Computed values

crystal  symmetry  system  method  remark  result
platinum aluminum silicide Pt5AlSi  P4/mmm  neutral v_Pt (12-fold site), 28-atom cell  r2SCAN  -  DOS near EF (about ±0.4 eV) 0.369 states/eV per atom
Au-Ag-Cu-In compound AuAgCuIn3  C2/m  -  r2SCAN  -  DOS near EF (about ±0.4 eV) 0.314 states/eV per atom
V2Ru  P-3m1  -  r2SCAN+SOC  doubtful: the average over energy may be far from the value at the Fermi level itself, and can even change the other way  DOS near EF (about ±0.4 eV) 0.646 states/eV per atom
barium hafnium arsenide BaHfAs2  C2/m  -  HISS  -  DOS near EF (about ±0.4 eV) 0.076 states/eV per atom
Ti-In-Sn compound Ti12InSn3  Pmmm  neutral v_Ti (site 1 of 5), 32-atom cell  LDA  -  DOS near EF (about ±0.4 eV) 1.488 states/eV per atom
SrIr2B2  Fddd  Al substituting for B, 1 in 12  HSE06  -  DOS near EF (about ±0.4 eV) 0.128 states/eV per atom
TiNbCSn  P-6m2  neutral v_Sn (next to 6 Sn and 6 Ti), 32-atom cell  vdW-DF-cx  -  DOS near EF (about ±0.4 eV) 0.602 states/eV per atom
La2CuO4  Cmce  Al substituting for Cu, 1 in 4  r2SCAN+SOC  -  DOS near EF (about ±0.4 eV) 0.088 states/eV per atom
CrB-type ScSi  Cmcm  -  SG4  -  DOS near EF (about ±0.4 eV) 0.531 states/eV per atom
Ti-V-Mo compound TiV8Mo3  P3m1  W_Mo (next to 3 Mo, 1 Ti and 12 V), 1 in 9  r2SCAN  -  DOS near EF (about ±0.4 eV) 0.718 states/eV per atom
scandium gallium oxide Sc3GaO  P63/mmc  -  r2SCAN+rVV10  -  DOS near EF (about ±0.4 eV) 0.765 states/eV per atom
A15 PdV3  Pm-3n  Au_Pd, 1 in 8  v2-sregTM  -  DOS near EF (about ±0.4 eV) 1.336 states/eV per atom
Mg-Y-Zn compound MgY3Zn4  R-3m  -  HSE06  -  DOS near EF (about ±0.4 eV) 0.482 states/eV per atom
RhPd2Cu9  P4/mmm  Pt substituting for Pd, 1 in 8  r2SCAN+D3(BJ)-ATM  -  DOS near EF (about ±0.4 eV) 0.551 states/eV per atom
Fe4GaSn2Ge  I4mm  -  BEEF-vdW  -  DOS near EF (about ±0.4 eV) 0.774 states/eV per atom
gold germanide Au8Ge  I4/mmm  neutral Ge_Au (next to 10 Au and 2 Ge), 27-atom cell  r2SCAN  -  DOS near EF (about ±0.4 eV) 0.317 states/eV per atom
cobalt nickel selenide Co3NiSe8  C2/m  -  rVV10  -  DOS near EF (about ±0.4 eV) 0.680 states/eV per atom
Mg-La-Pt-Pd compound Mg4La2PtPd  Amm2  Lu_La (next to 10 Mg and 3 Pd), 1 in 6  OFR2  -  DOS near EF (about ±0.4 eV) 0.570 states/eV per atom
Pd-Ag-Sn compound Pd15AgSn4  P4/mmm  Ga_Sn (site 2 of 2), 1 in 8  r2SCAN  -  DOS near EF (about ±0.4 eV) 0.646 states/eV per atom
barium rhodium palladium antimonide Ba2Rh3PdSb4  C222  Cd_Sb (site 2 of 3), 1 in 12  HSE12s  -  DOS near EF (about ±0.4 eV) 0.449 states/eV per atom
Fe-Co-Pt-Ni compound Fe3Co2Pt3Ni4  Pm  Pd_Ni (next to 4 Fe, 5 Ni and 3 Pt), 1 in 8  HSE12  -  DOS near EF (about ±0.4 eV) 0.195 states/eV per atom; spin polarization near the Fermi level -10.54 %; total spin magnetic moment of the cell 37.2 μ_B; largest local spin magnetic moment μ_spin 3.617 μ_B
HfZr3Sb2P2  P3m1  S substituting for P (next to 3 Hf and 3 Zr), 1 in 8  TM  -  DOS near EF (about ±0.4 eV) 0.269 states/eV per atom
Mo-Fe-Ir compound MoFeIr6  P4/mmm  Nb_Mo, 1 in 4  r2SCAN  not the ground state  DOS near EF (about ±0.4 eV) 0.669 states/eV per atom; spin polarization near the Fermi level 16.75 %; total spin magnetic moment of the cell 15.81 μ_B; largest local spin magnetic moment μ_spin 3.386 μ_B
InGa4PSb4  R3m  -  HISS  -  DOS near EF (about ±0.4 eV) 0.030 states/eV per atom
TiHf2CN2  P-3m1  Zr_Hf, 1 in 8  PBEsol  -  DOS near EF (about ±0.4 eV) 0.328 states/eV per atom
Mg4AuZn3  R-3m  Ag substituting for Au, 1 in 4  LDA  -  DOS near EF (about ±0.4 eV) 0.300 states/eV per atom
CaTaNbRu3  I4/mmm  -  PBEsol  -  DOS near EF (about ±0.4 eV) 0.587 states/eV per atom; Voigt–Reuss–Hill shear modulus 78.55 GPa; modulus of elasticity (Hill average) 201.1 GPa; max. Γ phonon freq. (computed cell) 263.5 cm-1; CaNb2Ru3–CaTa2Ru3 mixing energy (P4/mmm endmembers as reference) 0.441 meV/atom; polycrystalline Poisson's ratio ν (Hill average) 0.280
Pd-Ni compound Pd3Ni7  P-6m2  -  mBEEF  -  DOS near EF (about ±0.4 eV) 0.980 states/eV per atom; spin polarization near the Fermi level -53.41 %; largest local spin magnetic moment μ_spin 0.995 μ_B
Mg-Co-Ga compound Mg2Co3Ga  R-3m  neutral Mg_Ga, 24-atom cell  r2SCAN  -  DOS near EF (about ±0.4 eV) 0.461 states/eV per atom; spin polarization near the Fermi level -26.82 %; total spin magnetic moment of the cell 16.42 μ_B; largest local spin magnetic moment μ_spin 1.594 μ_B
W-Pd-Cu compound WPd3Cu2  P4/mmm  Ag_Cu, 1 in 8  r2SCAN  -  DOS near EF (about ±0.4 eV) 0.581 states/eV per atom
NiAl7Pd6Pt2La4  Amm2  middle pair  TM  -  DOS near EF (about ±0.4 eV) 0.726 states/eV per atom
TaPd  P4/mmm  neutral Ta vacancy, 32-atom cell  r2SCAN  -  DOS near EF (about ±0.4 eV) 0.739 states/eV per atom